Calculations on rhombohedral Rb2LiLuCl6 (space group R-3m, no. 166) (on the lattice of Cs2LiLuCl6) with r²SCAN+rVV10 yield a reciprocal of the direction-averaged inverse hole effective mass of 1.850 m0. With DFT-PBEsol, we obtain for rhombohedral Cu2GeSiO6 (space group R3, no. 146) a density of 5.758 g/cm^3, a mean distance to the closest neighbouring atom of 1.848 Å, a lattice constant a of 4.856 Å, a cell length c of 13.72 Å and a ⟨d_NN⟩ (Cu site, 3-fold coordination) of 2.008 Å. With DFT-PBEsol, we obtain for AuPb2Sn2 (space group Ccc2) a cell volume per atom of 27 Å³ per atom. With MACE-MPA-0+D3(BJ) (machine-learned potential), we obtain for monoclinic InAl3O6 (space group Cm, no. 8) (remark: without LO-TO splitting) a maximum zone-center phonon frequency (no LO-TO splitting) of 866 cm⁻¹. Calculations on CoNiAu2Sn4 (space group C2/m) (-3% biaxial strain in the (001) plane) with DFT-r2SCAN yield a calculated E_g of 0.0 eV. When GaN (P63mc) is measured, the formation enthalpy is -0.817 eV/atom (N2 equilibrium pressure). Calculations on GaN (space group P63/mmc) with DFT (LDA) yield a formation enthalpy of -0.3 eV per atom. Calculations on GeSiO4 (space group P21) (-3.6% biaxial strain in the (100) plane) with TPSS yield a reciprocal of the direction-averaged inverse hole effective mass of 2.774 m0. With DFT-PBEsol, we obtain for an isolated sheet of ScGeBiSe4 (remark: doubtful) an ionization potential (IP) of 6.2 eV.